Calculated properties

formula & symmetry & system & theory & remark & result & experiment \\
\hline
tetragonal tungstia & P4/ncc, #130 & Ir at the W position, substitution level 1/8 & HSE06 & - & calculated largest gap near E$_F$ 0.620 eV; calculated E$_{gap}$ (HOMO-LUMO) 0.620 eV; cell spin magnetic moment 3 μB; largest local spin magnetic moment μ$_{spin}$ 1.355 μB & undoped WO3 (P21/c): band gap 2.72 eV \\
BaRuIn$_3$ & Pm-3m, #221 & - & r2SCAN & - & cell parameter a 5.185 Å & - \\
Ba2Ca2Ag4TeS3F4 & I4mm & - & mBEEF & doubtful: it includes the strain energy of another functional's geometry & mixing energy relative to BaCaAg$_2$Te$_2$F$_2$ and BaCaAg$_2$S$_2$F$_2$ in the P4mm structure 23.49 meV per atom & - \\
CaAgCu$_3$Ni & Cm, #8 & - & r2SCAN & - & mean atomic volume 14.6 Å³ per atom & - \\
In$_2$Ga$_5$P$_2$As$_5$ & Imm2, #44 & neutral P-on-In antisite (next to 4 As), 28-atom cell, μ$_i$ = μ$_i$(pure element) & GAM & doubtful: it includes the strain energy of another functional's geometry & E$_{form}$ 1.65 eV & - \\
YSc$_2$Sb$_3$ & I4/mmm, #139 & - & SevenNet-0 (machine-learned potential) & - & Hill-averaged shear modulus G$_H$ 17.06 GPa; Young's modulus (Voigt–Reuss–Hill average) 46.49 GPa; c$_{11}$ 79.01 GPa; c$_{12}$ 61.76 GPa; c$_{13}$ 27.48 GPa; c$_{33}$ 114.7 GPa & - \\
Ag2Au3In & C2 & - & OFR2 & - & mean density of states in a window of roughly ±0.4 eV centred on E$_F$ 0.311 states/eV per atom & - \\
Au$_3$Al$_2$ & R-3m, #166 & neutral Au self-interstitial, 35-site supercell, μ_Au at the Au-rich limit & optB88-vdW & doubtful: it includes the strain energy of another functional's geometry & E$_{form}$ 2.40 eV & - \\